Relaxed structures from a DFT study of Au on Ga's site at the Ga core of the 90° Shockley partial in GaAs (F-43m)

They can include metastable forms and reference structures, such as a clean host or a free molecule. Learned potentials proposed many of the starting structures, and made any amorphous part.

The defect in the dipole's cell (As288AuGa287, charge +2), relaxed in r2SCAN:
576
Lattice="19.6274 -19.6999 0.0151 21.968 19.6999 -0.0305 0 0 16.0337" pbc="T T T"
Ga 22.748 -15.994 0.008
As 15.685 -13.541 0.009
Ga 18.005 -12.717 0.01
As 10.981 -10.271 0.022
As 17.971 -10.257 0.007
Ga 20.289 -9.438 0.005
As 20.323 -6.979 0.003
As 27.199 -6.969 0.002
Ga 22.639 -6.152 0.001
Ga 29.506 -6.188 0.021
Ga 8.626 -6.114 0.015
As 22.757 -3.691 -0.003
As 29.564 -3.733 0.013
As 8.572 -3.64 0.022
Ga 3.851 -2.868 0.011
As 3.56 -0.407 0.033
Ga 14.253 0.626 0.009
As 35.454 2.82 0.001
As 7.643 2.908 0.011
As 21.12 2.87 -0.01
Ga 16.602 3.736 -0.004
Ga 23.46 3.712 -0.01
Ga 37.767 3.702 -0.014
As 30.599 6.095 0.03
As 16.679 6.174 0.003
As 23.574 6.165 -0.004
As 9.823 6.314 -0.004
Ga 32.939 6.94 -0.001
Ga 12.138 7.015 -0.011
Ga 18.988 6.981 -0.002
Ga 25.909 6.977 0
As 12.138 9.437 -0.002
As 19.017 9.43 0.002
As 25.952 9.44 -0.003
Ga 14.435 10.222 0.03
Ga 21.32 10.262 -0.006
Ga 28.281 10.261 0.009
As 21.293 12.719 -0.011
As 28.272 12.733 -0.005
Ga 16.698 13.468 -0.009
Ga 23.599 13.544 -0.014
As 23.507 16.003 -0.026
Ga 18.864 16.796 -0.023
Ga 8.194 0.478 0.06
Ga 30.585 3.612 0.084
As 14.411 12.656 0.071
Ga 31.878 -3.011 0.216
As 32.438 -0.624 0.725
As 34.735 -0.618 1.738
As 12.245 -3.639 1.913
As 28.784 -0.472 1.947
Ga 24.309 0.431 1.926
Ga 11.041 0.644 1.909
As 16.999 -16.823 2.005
Ga 19.302 -15.99 2.008
As 19.178 -13.538 2.008
As 26.042 -13.486 1.999
Ga 14.475 -12.76 2.015
Ga 21.48 -12.715 2.008
As 14.468 -10.278 2.009
As 21.441 -10.26 2.006
As 28.294 -10.203 2.01
Ga 30.614 -9.486 2.01
Ga 9.815 -9.417 2.029
Ga 16.801 -9.447 2.013
Ga 23.74 -9.429 2.007
As 30.608 -7.063 2.012
As 16.839 -6.976 2.014
As 23.767 -6.977 2.004
As 9.829 -6.924 2.019
Ga 19.175 -6.16 2.007
Ga 26.068 -6.16 2.003
Ga 12.18 -6.117 1.969
As 5.059 -3.664 2.026
As 19.295 -3.697 2.007
As 26.161 -3.706 1.997
Ga 35.115 -3.035 2.007
Ga 14.647 -2.882 1.976
Ga 21.634 -2.861 1.996
Ga 28.468 -2.927 2.012
Ga 7.381 -2.786 2.047
As 15.051 -0.425 2.024
As 21.947 -0.411 1.973
Ga 4.722 0.436 2.039
Ga 17.418 0.423 1.99
Ga 39.308 0.427 1.954
As 4.248 2.874 2.004
As 17.678 2.87 1.999
As 24.621 2.875 1.983
As 10.881 3.049 2.005
Ga 34.161 3.562 2.006
Ga 20.002 3.7 1.994
Ga 27 3.668 1.994
Ga 6.486 3.777 1.987
Ga 13.189 3.792 2.039
As 27.081 6.135 1.998
As 34.103 6.061 1.994
As 13.249 6.218 2.009
As 20.114 6.153 2.001
Ga 29.432 6.931 2.039
Ga 15.558 6.978 2.016
Ga 22.429 6.988 2
Ga 8.675 7.082 1.989
As 15.575 9.415 2.028
As 22.473 9.446 1.999
As 29.46 9.418 2.013
Ga 17.869 10.237 2.008
Ga 24.791 10.271 1.999
As 17.839 12.686 2.005
As 24.776 12.734 1.993
Ga 20.126 13.522 1.993
Ga 27.096 13.57 1.999
As 20.024 15.977 1.979
Ga 22.307 16.814 1.973
As 22.009 19.274 1.954
Ga 32.895 -6.293 2.118
As 7.141 -0.315 2.144
As 31.708 2.768 2.136
As 32.86 -3.865 2.241
Ga 31.032 0.396 2.451
As 11.784 -0.442 3.906
As 38.106 -0.432 3.902
Ga 27.634 0.407 3.9
Ga 35.714 0.41 3.873
As 20.447 -16.829 4.014
Ga 22.73 -15.99 4.022
As 15.684 -13.555 4.012
As 22.617 -13.542 4.016
Ga 18.004 -12.727 4.011
Ga 24.899 -12.707 4.017
As 10.982 -10.283 4.026
As 17.974 -10.267 4.011
As 24.861 -10.263 4.013
Ga 13.309 -9.424 4.012
Ga 20.29 -9.444 4.01
Ga 27.146 -9.442 4.016
As 20.325 -6.984 4.007
As 27.152 -7.016 4.013
As 13.331 -6.937 4.001
Ga 29.466 -6.322 4.015
Ga 22.637 -6.152 4.006
Ga 15.679 -6.131 4.016
Ga 8.671 -6.04 4.029
As 29.46 -3.91 4.001
As 36.25 -3.766 4.029
As 15.774 -3.655 4.025
As 22.751 -3.695 3.999
As 8.686 -3.527 4.034
Ga 3.802 -2.878 4.011
Ga 11.155 -2.855 3.961
Ga 18.152 -2.862 4.008
Ga 25.065 -2.867 3.996
As 3.485 -0.42 3.981
As 18.456 -0.411 4.036
As 25.327 -0.415 3.969
Ga 1.157 0.42 3.974
Ga 20.828 0.423 3.995
As 28.139 2.827 4.022
As 35.427 2.85 3.992
As 14.285 2.895 4.005
As 21.13 2.87 3.995
As 7.553 3.016 4.017
Ga 16.59 3.704 4.015
Ga 23.47 3.703 3.989
Ga 37.767 3.688 3.973
Ga 9.797 3.898 4.04
As 16.675 6.15 4.017
As 23.584 6.162 3.997
As 9.823 6.305 3.983
Ga 32.941 6.925 4.007
Ga 12.13 7.034 4.015
Ga 18.98 6.968 4.007
Ga 25.919 6.981 3.999
As 19.012 9.417 4.007
As 12.13 9.458 4.013
As 25.966 9.45 3.999
Ga 14.441 10.204 4.04
Ga 21.312 10.252 4.003
Ga 28.298 10.283 4.009
As 21.281 12.707 3.998
As 28.306 12.769 3.999
Ga 16.697 13.484 4.017
Ga 23.583 13.531 3.993
As 23.474 15.986 3.982
Ga 18.867 16.816 3.975
Ga 14.059 0.455 4.079
Ga 30.567 3.603 4.131
As 30.593 6.087 4.072
As 14.429 12.63 4.079
Ga 31.671 -3.038 4.244
Ga 8.085 0.632 4.279
As 31.152 -0.636 4.771
Ga 10.269 0.631 5.437
As 28.845 -0.617 5.759
As 34.794 -0.482 5.923
Ga 39.274 0.414 5.921
As 16.969 -16.833 6.014
Ga 19.278 -16.002 6.018
As 19.164 -13.547 6.021
As 26.034 -13.489 6.036
Ga 14.516 -12.726 6.019
Ga 21.466 -12.722 6.022
As 14.492 -10.261 6.009
As 21.429 -10.267 6.018
As 28.297 -10.221 6.019
Ga 30.607 -9.469 6.034
Ga 9.816 -9.424 6.029
Ga 16.818 -9.437 6.013
Ga 23.727 -9.437 6.015
As 16.854 -6.973 6.007
As 23.752 -6.987 6.013
As 30.606 -7.042 6.039
As 9.828 -6.932 6.028
Ga 19.185 -6.156 6.01
Ga 26.051 -6.181 6.015
Ga 12.176 -6.101 6.022
As 5.002 -3.713 6.011
As 19.305 -3.697 6.004
As 26.12 -3.739 6.01
As 12.233 -3.61 6.035
Ga 28.424 -3.02 5.986
Ga 21.64 -2.862 6.004
Ga 35.091 -2.945 6.016
Ga 7.301 -2.828 6.013
As 6.747 -0.412 6.05
As 21.937 -0.412 6.004
Ga 4.471 0.416 6.036
Ga 24.271 0.441 5.989
As 4.221 2.876 6.018
As 17.69 2.863 6.016
As 24.598 2.883 6.005
As 10.925 2.953 5.955
Ga 13.211 3.748 6.012
Ga 20.008 3.692 6.004
Ga 26.963 3.693 5.998
Ga 34.243 3.678 6.035
Ga 6.469 3.774 6.035
As 20.116 6.148 6.009
As 34.159 6.137 6.009
As 13.25 6.186 6.003
As 27.067 6.153 6.012
Ga 15.552 6.973 6.025
Ga 22.43 6.976 6.003
Ga 29.415 6.957 6.047
Ga 8.684 7.051 6
As 15.575 9.41 6.041
As 22.467 9.433 6.005
As 29.453 9.433 6.021
Ga 17.872 10.226 6.012
Ga 24.783 10.25 6.003
As 17.846 12.67 6.009
As 24.754 12.709 5.997
Ga 20.125 13.529 6
Ga 27.068 13.531 5.996
As 20.019 15.986 5.986
Ga 22.302 16.822 5.984
As 22.006 19.283 5.951
Ga 32.904 -6.284 6.093
Ga 14.636 -2.805 6.053
Ga 17.322 0.42 6.066
As 31.911 2.818 6.15
As 32.875 -3.851 6.171
As 14.94 -0.349 6.187
Ga 32.562 0.44 6.455
As 10.133 -0.428 7.649
Ga 10.811 -2.816 7.928
As 25.486 -0.413 7.929
Ga 27.886 0.42 7.892
Ga 35.95 0.385 7.88
As 20.434 -16.831 8.029
Ga 22.716 -15.992 8.03
As 15.686 -13.545 8.03
As 22.62 -13.536 8.028
Ga 18.005 -12.72 8.028
Ga 24.895 -12.669 8.026
As 10.982 -10.278 8.035
As 17.972 -10.26 8.023
As 24.875 -10.226 8.023
Ga 13.318 -9.453 8.015
Ga 20.288 -9.438 8.023
Ga 27.169 -9.4 8.015
As 13.362 -6.982 7.994
As 20.323 -6.978 8.019
As 27.195 -6.96 8.019
Ga 8.594 -6.153 8.03
Ga 15.701 -6.159 8.015
Ga 29.506 -6.187 8.036
Ga 22.638 -6.149 8.018
As 36.241 -3.792 8.005
As 8.504 -3.692 8.021
As 15.821 -3.696 8.011
As 22.756 -3.688 8.012
As 29.565 -3.732 8.028
Ga 3.814 -2.879 8.026
Ga 18.178 -2.876 8.015
Ga 25.075 -2.853 8.009
As 18.492 -0.427 8.027
As 38.254 -0.438 7.965
Ga 1.12 0.413 8.033
Ga 7.867 0.401 8.037
Ga 20.822 0.423 8.005
As 35.454 2.817 8.02
As 7.624 2.881 7.994
As 21.121 2.869 8.016
As 28.175 2.856 7.98
As 14.356 3.004 8.017
Ga 23.457 3.707 8.011
Ga 37.767 3.699 8.006
Ga 9.853 3.806 7.965
Ga 16.636 3.761 8.017
As 30.598 6.093 8.045
As 9.828 6.235 7.979
As 16.706 6.192 8.025
As 23.571 6.16 8.014
Ga 32.939 6.935 8.014
Ga 12.127 7.005 8.002
Ga 19.001 6.996 8.015
Ga 25.904 6.968 8.018
As 12.131 9.43 8.008
As 19.023 9.44 8.02
As 25.942 9.427 8.014
Ga 14.431 10.217 8.046
Ga 28.27 10.24 8.026
Ga 21.321 10.264 8.01
As 21.285 12.717 8.006
As 28.245 12.705 8.007
Ga 16.696 13.468 8.008
Ga 23.588 13.536 8.002
As 23.481 15.992 7.992
Ga 18.865 16.797 7.996
As 3.466 -0.424 8.082
Ga 30.584 3.61 8.099
As 14.409 12.653 8.086
Ga 31.88 -3.011 8.231
Ga 13.849 0.626 8.239
As 32.442 -0.623 8.74
Ga 11.588 0.642 9.231
As 34.738 -0.618 9.756
As 12.232 -3.622 9.874
Ga 24.319 0.431 9.944
As 10.966 2.954 9.931
As 16.995 -16.824 10.031
Ga 19.296 -15.989 10.037
As 19.175 -13.538 10.032
As 26.046 -13.501 10.011
Ga 14.474 -12.763 10.035
Ga 21.475 -12.713 10.031
As 14.468 -10.282 10.03
As 21.439 -10.259 10.026
As 28.297 -10.22 10.008
Ga 16.802 -9.452 10.028
Ga 30.611 -9.487 10.02
Ga 9.816 -9.424 10.041
Ga 23.737 -9.426 10.028
As 30.607 -7.064 10.026
As 16.843 -6.984 10.027
As 23.766 -6.974 10.023
As 9.831 -6.936 10.023
Ga 19.177 -6.164 10.025
Ga 26.067 -6.157 10.022
Ga 12.181 -6.103 9.958
As 5.026 -3.691 10.036
As 19.302 -3.702 10.024
As 26.16 -3.703 10.014
Ga 35.115 -3.036 10.025
Ga 21.638 -2.862 10.015
Ga 28.468 -2.927 10.028
Ga 14.654 -2.835 9.988
As 28.783 -0.471 9.961
As 21.965 -0.413 9.989
Ga 17.42 0.413 10.048
Ga 39.303 0.426 9.994
As 4.245 2.874 10.016
As 17.683 2.865 10.027
As 24.622 2.875 10.004
Ga 34.16 3.561 10.024
Ga 19.997 3.697 10.023
Ga 27 3.667 10.013
Ga 6.493 3.757 9.963
Ga 13.2 3.847 9.977
As 27.08 6.133 10.016
As 34.102 6.06 10.011
As 20.115 6.15 10.02
As 13.264 6.259 10.021
Ga 15.57 6.998 10.027
Ga 22.426 6.984 10.019
Ga 8.686 7.059 9.963
As 15.583 9.43 10.044
As 22.468 9.441 10.017
As 29.459 9.413 10.029
Ga 17.875 10.247 10.025
Ga 24.784 10.261 10.016
As 17.841 12.692 10.024
As 24.761 12.722 10.01
Ga 20.127 13.525 10.013
Ga 27.079 13.546 10.013
As 20.023 15.978 10.002
Ga 22.305 16.814 10
As 22.002 19.273 10.014
Ga 32.895 -6.293 10.133
Ga 7.348 -2.849 10.062
As 15.103 -0.406 10.067
Ga 4.635 0.429 10.076
Ga 29.432 6.928 10.056
As 7.026 -0.385 10.165
As 31.707 2.768 10.153
As 32.86 -3.865 10.258
Ga 31.032 0.395 10.465
As 11.483 -0.455 11.498
Ga 11.123 -2.852 11.92
As 38.097 -0.432 11.932
Ga 27.638 0.406 11.918
Ga 35.708 0.411 11.895
As 20.461 -16.827 12.038
Ga 22.747 -15.99 12.04
As 15.681 -13.554 12.034
As 22.625 -13.542 12.035
Ga 18.002 -12.726 12.033
Ga 24.911 -12.714 12.028
As 10.981 -10.281 12.043
As 17.972 -10.267 12.03
As 24.866 -10.269 12.028
Ga 27.154 -9.455 12.021
Ga 13.303 -9.412 12.025
Ga 20.289 -9.444 12.03
As 20.325 -6.986 12.026
As 27.155 -7.026 12.025
As 13.323 -6.922 12.005
Ga 29.467 -6.324 12.03
Ga 22.637 -6.152 12.025
Ga 8.665 -6.074 12.033
Ga 15.68 -6.143 12.025
As 29.459 -3.911 12.017
As 36.25 -3.765 12.048
As 15.775 -3.677 12.021
As 22.754 -3.696 12.018
As 8.684 -3.578 12.024
Ga 3.818 -2.885 12.04
Ga 18.155 -2.873 12.025
Ga 25.068 -2.867 12.015
As 18.523 -0.428 12.042
As 25.334 -0.416 11.989
Ga 1.177 0.423 12.03
Ga 13.823 0.429 11.984
Ga 20.871 0.422 12.02
As 28.141 2.827 12.04
As 14.218 2.879 11.983
As 21.134 2.871 12.02
As 35.424 2.851 12.012
As 7.632 3.027 11.988
Ga 16.537 3.682 12.016
Ga 23.472 3.704 12.012
Ga 37.764 3.69 11.996
Ga 9.891 3.887 11.952
As 16.663 6.138 12.029
As 23.584 6.162 12.017
As 9.836 6.303 11.955
Ga 32.94 6.926 12.025
Ga 18.969 6.961 12.021
Ga 25.918 6.979 12.018
Ga 12.133 7.054 12.018
As 19.01 9.413 12.024
As 25.963 9.446 12.017
As 12.132 9.473 12.028
Ga 21.31 10.251 12.021
Ga 28.294 10.274 12.025
As 21.283 12.707 12.017
As 28.299 12.755 12.012
Ga 16.698 13.487 12.036
Ga 23.587 13.531 12.013
As 23.484 15.987 12.005
Ga 18.867 16.817 11.998
As 3.521 -0.424 12.065
Ga 8.116 0.644 12.13
Ga 30.567 3.604 12.149
As 30.593 6.088 12.09
Ga 14.444 10.211 12.055
As 14.429 12.636 12.097
Ga 31.67 -3.039 12.26
As 31.151 -0.636 12.787
Au 10.426 0.748 13.31
As 28.846 -0.619 13.777
As 34.785 -0.483 13.94
Ga 39.273 0.418 13.944
As 16.976 -16.829 14.033
Ga 19.288 -15.999 14.037
As 19.167 -13.545 14.039
As 26.06 -13.501 14.041
Ga 14.511 -12.717 14.037
Ga 21.472 -12.722 14.039
As 21.433 -10.268 14.036
As 14.486 -10.249 14.025
As 28.306 -10.228 14.026
Ga 9.818 -9.42 14.048
Ga 16.815 -9.437 14.032
Ga 23.731 -9.439 14.029
As 16.851 -6.976 14.023
As 23.754 -6.99 14.03
As 9.831 -6.927 14.043
Ga 19.183 -6.162 14.028
Ga 26.055 -6.189 14.03
Ga 12.169 -6.072 14.024
As 5.055 -3.685 14.033
As 19.307 -3.704 14.021
As 26.122 -3.746 14.027
As 12.198 -3.577 14.034
Ga 28.424 -3.022 14.003
Ga 14.612 -2.874 14.042
Ga 21.644 -2.865 14.023
Ga 35.088 -2.944 14.034
Ga 7.386 -2.844 14.024
As 14.951 -0.414 14
As 21.961 -0.417 14.029
Ga 17.362 0.42 14.017
Ga 24.287 0.441 14.013
As 4.276 2.881 14.025
As 17.661 2.865 14.02
As 24.605 2.884 14.023
As 10.847 3.099 14.011
Ga 19.995 3.694 14.019
Ga 26.968 3.696 14.017
Ga 6.532 3.759 14.037
Ga 13.145 3.774 13.961
As 20.11 6.149 14.024
As 34.156 6.141 14.027
As 13.249 6.208 14.015
As 27.07 6.155 14.029
Ga 8.707 7.042 13.99
Ga 15.55 6.982 14.03
Ga 22.428 6.98 14.021
As 22.471 9.438 14.023
As 29.455 9.437 14.039
Ga 17.874 10.228 14.028
Ga 24.79 10.26 14.021
As 17.85 12.672 14.027
As 24.772 12.723 14.015
Ga 20.129 13.53 14.018
Ga 27.093 13.549 14.015
As 20.026 15.987 14.005
Ga 22.311 16.822 14.006
As 22.007 19.281 13.981
Ga 30.612 -9.466 14.053
As 30.606 -7.04 14.058
Ga 32.904 -6.282 14.111
As 7.05 -0.379 14.093
Ga 4.656 0.437 14.053
Ga 34.24 3.68 14.054
Ga 29.417 6.96 14.066
As 15.577 9.418 14.057
As 32.872 -3.851 14.189
As 31.909 2.82 14.167
Ga 32.556 0.44 14.474
As 10.675 -0.305 15.811
Ga 27.89 0.419 15.912
Ga 35.943 0.386 15.894
As 20.46 -16.827 16.037
As 22.634 -13.539 16.039
Ga 24.91 -12.674 16.033
As 24.881 -10.231 16.033
Ga 13.313 -9.437 16.032
Ga 27.176 -9.412 16.029
As 13.348 -6.961 16.01
Ga 15.696 -6.164 16.031
As 36.24 -3.792 16.021
As 15.814 -3.699 16.019
Ga 18.176 -2.881 16.025
Ga 25.077 -2.857 16.026
Ga 10.897 -2.758 16.031
As 18.482 -0.43 16.013
As 25.491 -0.416 15.953
As 38.242 -0.441 15.976
Ga 1.179 0.42 16.025
Ga 20.823 0.424 16.011
As 28.178 2.856 15.998
As 14.25 3.019 16.016
Ga 9.821 3.914 16.015
